Computed values

optB86b-vdW on r2SCAN geometries run on ditantalum nitride [P-31m], vacancy-assisted Fe migration, substitutional on the Ta site, paired with a Ta vacancy, chemical potentials limited by the elemental phases or spontaneous vacancy formation, competing compounds neglected (remark: the same calculation in r2SCAN missed its lab check; diffusion in real samples may be far faster) finished: Q with thermal equilibrium vacancies (Ta-rich limit) = 5.37 eV, Q with thermal equilibrium vacancies (N-rich limit) = 3.82 eV
DFT-r2SCAN run on HfN [Fm-3m], K migration by the vacancy mechanism, on Hf's site, paired with a vacancy of Hf, rich limits set by the pure elements or spontaneous vacancies, ignoring other compounds (remark: this method missed its lab check; diffusion in real samples may be far faster) finished: Q with thermal equilibrium vacancies (Hf-rich limit) = 5.33 eV, Q with thermal equilibrium vacancies (N-rich limit) = 4.44 eV
PBEsol on r2SCAN geometries run on ruthenium monosilicide [Pm-3m], vacancy-assisted Pt migration, substitutional on the Ru site, paired with a Ru vacancy, chemical potentials limited by the elemental phases or spontaneous vacancy formation, competing compounds neglected (remark: the same calculation in r2SCAN missed its lab check; may not be converged with the cell's size; an upper bound; diffusion in real samples may be far faster) finished: Q with thermal equilibrium vacancies (Ru-rich limit) = 5.15 eV, Q with thermal equilibrium vacancies (Si-rich limit) = 4.23 eV
DFT-r2SCAN run on rhodium aluminide [Pm-3m], vacancy-assisted Fe migration, substitutional on the Rh site, paired with a Rh vacancy, chemical potentials limited by the elemental phases or spontaneous vacancy formation, competing compounds neglected (remark: this method missed its lab check; an upper bound; diffusion in real samples may be far faster) finished: Q with thermal equilibrium vacancies (Rh-rich limit) = 5.29 eV, Q with thermal equilibrium vacancies (Al-rich limit) = 3.51 eV